Simulation summary

With DFT (r2SCAN), we obtain for the (11-20) surface plane of In3CuPd2Er3 (space group P-62m) a γ_surf of 1.38 J/m². Calculations on BaB4S7 (space group Pmn21) with hybrid DFT (HSE06) yield a computed electronic band gap of 3.78 eV. Calculations on the (331) surface plane of Os2HfSc (space group Fm-3m) with DFT (r2SCAN) yield a vacuum work function of 4.03 eV. Calculations on the (001) surface plane of IrYNaO4 (space group Amm2) with DFT (r2SCAN) yield a γ_surf of 0.97 J/m². With DFT (r2SCAN), we obtain for the (101) surface plane of LaNi4O12As3 (space group P1) a γ_surf of 0.66 J/m². With DFT (r2SCAN), we obtain for ZrSiSb (space group P4/nmm) a D_calc of 6.55 g/cm³, a ΔE vs. competing phases of 21 meV/atom, an E_coh of 4.93 eV/atom and a total density of states (TDOS) at EF of 0.33 per eV per atom. With r²SCAN+rVV10, we obtain for the (111) surface of RbCeCuTe4 (space group P4/nmm) a vacuum work function of 4.21 eV. Calculations on Cu4KSb2 (space group R-3m) with DFT (r2SCAN) yield a mean atomic volume of 20.6 Å³/atom. Calculations on Al3ReY2 (space group P63/mmc) with r²SCAN+rVV10 yield a magnetization M of 0.00 μB per atom. With G0W0@r²SCAN, we obtain for AsSe2 (space group C2) a computed G₀W₀ gap of 1.15 eV. With the study of adsorption in HSE06+D4 (starting from r²SCAN+rVV10's structures), we obtain for the (0001) surface plane of ordered MoSe0.5S1.5 (space group P63/mmc) (slab: large) an E_ads of CO (HSE06+D4) of -0.13 eV. With r²SCAN+rVV10, we obtain for Al3Se2S2 (space group C2/m) a magnetization M of 0.00 μB per atom. With r²SCAN+U, we obtain for Mg8Cu15GeO32 (space group P1) a mean atomic volume of 11.1 Å³/atom. Calculations on Cr2PdMg28CaO32 (space group Fmm2) with hybrid DFT (HSE06) (remark: the magnetic order is undecided) yield a magnetization M of 0.09 μB per atom. Calculations on PdU2C2 (space group I4/mmm) with r²SCAN+rVV10 yield a formation energy from the elements of -0.31 eV/atom. Calculations on PtGe7Te16 (space group I-4) with r²SCAN+rVV10 yield an elastic shear modulus of 14 GPa and a Young's modulus of elasticity of 35 GPa.